Calculated properties

When the etch step *W + *OH + HF(g) → *W-F + H2O(g) (HF turning OH into H2O; once the site has reacted with 1 HF) on WO₃(001) (monoclinic phase, bare surface) (1.08 nm² supercell) is calculated with r²SCAN+rVV10 (remark: not checked against measurements; the barrier may be largely the molecule's release from another site), the activation barrier relative to the adsorbed state is 0.04 eV, the energy of the TS referenced to the separated reactants is -0.88 eV and the barrier for the reverse step, starting from the adsorbed products is 0.11 eV.
We ran rev-vdW-DF2//r²SCAN+rVV10 on the reaction GeH4(g) → GeH3* + H* (dissociative adsorption; GeH3 goes to the In atom and H to the N atom) at two bonded surface atoms (bare In and bare N) on clean (101̄0)-oriented InN surface (1.61 nm² supercell) (remark: r2SCAN+rVV10 missed its lab check on barriers; the saddle may be that of another motion) and found that its activation barrier from an intermediate is 1.24 eV, its apparent barrier referenced to separated reactants is -0.20 eV and its reverse barrier is 2.17 eV.
When the reaction AlMe2* → AlMe* + Me* (further dissociation; following AlMe3 → AlMe2* + Me*; the grafted Al is bonded to two Si of the surface) on bare silicon (100) surface with p(2×2) buckled dimers (cell area 1.18 nm²) is calculated with r²SCAN+rVV10 (remark: not checked against measurements), the Ea is 0.55 eV and the reverse barrier is 1.36 eV.
When the etch step *Y + *OH + HF(g) + HF(g) → *Y-F + HF(g) + H2O(g) (HF turning OH into H2O, with a second HF as the proton's relay) on hydroxylated bixbyite Y2O3(111), with 3.1 bridging OH per nm² (1.94 nm² cell) is calculated with r²SCAN+rVV10 (remark: not checked against measurements; a barrierless path may exist; a higher saddle may lie on the way; the saddle covers only a later part of the step; the saddle may be that of another motion), the ΔE‡ relative to the initial state is 0.12 eV, the energy of the TS referenced to the separated reactants is -2.49 eV and the max_(i<j) (Ej − Ei) along the reaction path, including desorption is 1.97 eV.
We ran r²SCAN+rVV10 on the reaction Si3H8(g) → Si3H7* + H* (dissociative adsorption) at neighbouring atoms of two dimers in one row (bare Ge and bare Ge) on adsorbate-free Ge(001)-(2×1) (2.56 nm² supercell) (remark: this method missed its lab check on barriers) and found that its activation barrier relative to the adsorbed state is 0.56 eV, its apparent barrier referenced to separated reactants is -0.22 eV, its reverse barrier is 1.58 eV and its effective energy barrier (largest climb from any state to any later state on the path) is 0.56 eV.
When the ligand transfer F* + Zn(CH3)2 → CH3* + ZnF(CH3), which hands CH3 to a top Zn atom (originally bonded to 5 F) on ZnF₂(110) slab (1.65 nm² supercell) is calculated with HSE06-D3(BJ)//r²SCAN+rVV10 (remark: r2SCAN+rVV10 missed its lab check on barriers), the activation barrier relative to the adsorbed state is 0.18 eV, the energy of the TS referenced to the separated reactants is -0.55 eV, the barrier for the reverse step, starting from the adsorbed products is 0.06 eV and the max_(i<j) (Ej − Ei) along the reaction path, including desorption is 1.86 eV.
When the etch step (*Ge)2(*GeCl)SiCl + Cl(g) → (*Ge)2SiCl2 + *GeCl• (Cl• breaking the Si-Ge dimer bond, from the Si side) on Si₀.₅Ge₀.₅(100)-(2×1), with one Cl on each dimer atom (four-coordinate silicon site, initial bond distances 2.04 Å to chlorine and 2.38, 2.39 and 2.46 Å to germanium, 1.22 nm² cell) is calculated with rev-vdW-DF2//r²SCAN+rVV10 (remark: r2SCAN+rVV10 missed its lab check on barriers; its electronic state is in doubt; one random arrangement of the alloy; semilocal DFT tends to lower or remove radicals' barriers), the ΔE‡ relative to the initial state is 0.07 eV and the reverse barrier is 0.14 eV.
When the etch step (*C)3CH + CF3(g) → (*C)3C• + CHF3(g) (CF3• taking H) on diamond(111) with one H on each top C atom (cell area 0.88 nm²) is calculated with HSE06-D3(BJ)//r²SCAN+rVV10 with a CCSD(T) cluster correction (remark: this method missed its lab check on barriers; semilocal DFT tends to lower or remove radicals' barriers), the activation barrier relative to the adsorbed reactants is 0.43 eV, the ΔE‡ measured from the separated reactants is 0.29 eV, the ΔE‡_rev (adsorbed products → TS) is 0.78 eV and the ΔE_overall (maximum of later-state minus earlier-state energy, incl. desorption) is 0.43 eV.